cubic purple plague in #225, neutral missing Al atom, rich limits from the elemental reference phases or the onset of spontaneous vacancy formation, neglecting secondary compound phases / DFT-r2SCAN (remark: not checked against measurements) / formation energy (Au-rich): 1.18 eV / formation energy (Al-rich): 1.90 eV
NH2* on Al/Ru-terminated RuAl(110) / RPBE//rev-vdW-DF2 (remark: the same calculation in rev-vdW-DF2 missed its lab check) / formation energy (against NH3(g) and H2(g)): -0.15 eV
PtF adsorbed on Pt(111) / optB88-vdW//rev-vdW-DF2 (remark: the same calculation in rev-vdW-DF2 missed its lab check) / formation energy (against Pt(s), HF(g) and H2(g)): 0.93 eV
O vacancy near the amorphous ZrO2/amorphous SiO2 interface, 1.3 Å into the amorphous ZrO2 from interface 2, site bonded to 3 Zr, E_F at the VBM of amorphous ZrO2, vs. O2 molecules / HISS (remark: one site in one model; the defect moves or rebonds away from this site; a nearby site is lower; a lower state of another sort isn't counted; a lower structure may be missing; not checked against measurements) / formation energy (charge +2): -4.69 eV
interstitial O near the Al2O3/As-terminated In0.5Ga0.5As(001) interface, 0.2 Å into the In0.5Ga0.5As from interface 1, the upper As-terminated (001) face of In0.5Ga0.5As against Al2O3, bonded to 1 Al + 1 As at charge +2, bonded to 1 Al + 1 As at charge 0, Fermi level at the VBM of In0.5Ga0.5As, against O2 molecules / DFT-r2SCAN (remark: one site in one model; not checked against measurements) / formation energy (charge +2): -2.15 eV
an O vacancy near the interface of amorphous SiO2 on monolayer MoS2, 7.3 Å into the amorphous SiO2 from interface 2, at a site bonded to 2 Si, Fermi level at the VBM of monolayer MoS2, against O2 molecules / HSE06+D3(BJ) (remark: one site in one model; not converged with the cell's size; not checked against measurements) / formation energy (charge +2): 5.60 eV
atomic Ir adsorbed on Al/Ir-terminated IrAl(110) precovered with 5.9 Al(CH3) per nm², supercell area of 1.02 nm² / rev-vdW-DF2 (remark: this method missed its lab check on clean surfaces) / formation energy (against Ir(s)): -0.28 eV / change in adsorption energy from the clean surface (positive if weaker): -1.98 eV
adsorbed PF2 on Al-terminated Ni2Al3(10-11) / r2SCAN+rVV10//rev-vdW-DF2 (remark: the same calculation in rev-vdW-DF2 missed its lab check; some starts fell apart, so it may be short-lived) / formation energy (against HF(g), PH3(g) and H2(g)): -1.97 eV
Ru adatom on O/Ru(10-15) at a precoverage of 11.8 O per nm², supercell area of 1.35 nm² / optB88-vdW//rev-vdW-DF2 (remark: the same calculation in rev-vdW-DF2 missed its lab check on clean surfaces; the layer rearranges into a higher form than its reference, and a lower one may exist; the search may have missed a lower arrangement of the layer) / formation energy (against Ru(s)): -0.06 eV / change in adsorption energy from the clean surface (positive if weaker): -0.45 eV
interstitial O in amorphous In-Ga oxide (In:Ga = 1:1), at a site where it rests at charge 0 as a peroxide ion, with O bonded to In at 2.26 Å, In at 2.31 Å, In at 2.41 Å, and O bonded to In at 2.16 Å, In at 2.30 Å, Fermi level at the conduction band minimum, against ½O2 / DFT-r2SCAN (remark: a learned potential made the glass; not checked against measurements, and a related check on crystals missed; one site in one model) / formation energy (charge 0): 0.88 eV / formation energy (charge -2): -1.11 eV
Co on Si's site near the interface of pseudomorphic Si0.75Ge0.25 on Si(001), 2.1 Å into the Si0.75Ge0.25 from interface 1, at a site bonded to 4 Si, Fermi level at the VBM of Si0.75Ge0.25, against hcp Co and Si / DFT-HSE06 (remark: one site in one model; a lower electronic state wasn't relaxed; not converged with the cell's size; a hybrid's energy for a metal is a doubtful reference; not checked against measurements) / formation energy (charge +1): 2.25 eV
a-Ga-Zn-O (Ga:Zn = 2:1) containing an F_i defect, site where it relaxes to a fluoride ion in the -1 charge state, F coordinated to Ga (1.92 Å) and Zn (2.09 Å), Fermi level at the CBM, relative to ½F2 / DFT-HSE06 (remark: a learned potential made the glass; not checked against measurements; one site in one model) / formation energy (charge -1): -3.74 eV
Zn_Hf point defect close to the interface of amorphous HfO2 on amorphous InGaZn4O7, 2.5 Å into amorphous HfO2 from interface 1, site bonded to 7 O, E_F at the VBM of amorphous InGaZn4O7, vs hcp Zn and hcp Hf / DFT-HSE06 (remark: one site in one model; not converged with the cell's size; a hybrid's energy for a metal is a doubtful reference; not checked against measurements) / formation energy (charge +2): 5.65 eV
Ni(CH2CHCH2)Cp adsorbed on Al/Ni-terminated NiAl(110) precovered with 22.4 Ni per nm², supercell area of 0.94 nm² / rev-vdW-DF2 (remark: this method missed its lab check on clean surfaces) / formation energy (against Ni(CH2CHCH2)Cp(g)): -3.16 eV
interstitial O near the Ge(001)/GeO2 interface, 3.8 Å into the Ge from interface 1, bonded to 2 Ge at charge 0, Fermi level at the VBM of Ge, against O2 molecules / DFT-HSE06 (remark: one site in one model; not converged with the cell's size; not checked against measurements) / formation energy (charge 0): -1.61 eV
V_O containing one H in amorphous In_4Ga_1Sn_1O_x, mean over sites, E_F = E_c, versus ½O2 and ½H2 / DFT-HSE06 (remark: a learned potential made the glass; not checked against measurements; some of its traps are shallow in r2SCAN, and may ionise in a larger cell; at some sites another trap is over 1 eV lower) / formation energy (charge -1): 4.57 eV